- Li2SrCaAs2 in #164: HSE density 3.651 g/cm³, mean distance to the nearest neighbour 2.766 Å, lattice constant a 4.429 Å, lattice constant c 7.802 Å, mean distance from the As site to its 3 nearest neighbours 2.561 Å